FePtBi6 [C2/m] / DFT-PBEsol / density of states within about 0.4 eV of the Fermi energy: 0.526 states/eV per atom
Fe3Ge [Pm-3m] / DFT (LDA) / net magnetization: 1.5 μ_B/atom [experimental value: saturation moment per atom 1.65 μB (cubic L1_2 (ε1), 0 K)]
Cl1 Cr2 I1 Se2 [Pmm2], (001)-plane biaxial strain: +3%, cell clamped out of plane / DFT-r2SCAN / net magnetization: 1.0 μ_B/atom
ordered ZnS0.25Se0.75 [Amm2], -1.5% strain applied along the [010] axis / DFT-HSE06 / calculated energy band gap: 2.5 eV
ilmenite-type CuVO3 [R-3] / DFT-HSE06 / V/N: 10 A^3/atom
Cd4 Hg1 S1 Se4 [R3m] / PET-MAD-S 1.6 (machine-learned potential) / elastic stiffness constant C44: 12.97 GPa / Poisson's ratio (Voigt–Reuss–Hill average): 0.364 / polycrystalline longitudinal sound velocity: 3.456 km/s / transverse acoustic velocity vT in polycrystalline form: 1.597 km/s / elastic-constant Debye temperature TD: 175.7 K
Co8 Cr1 Ti1 W2 [P3m1] / MACE-MPA-0 (machine-learned potential) / compression modulus: 197 GPa
Cr10 W1 [C2/m] / DFT-HSE06 / density of states within about 0.4 eV of the Fermi energy: 0.438 states/eV per atom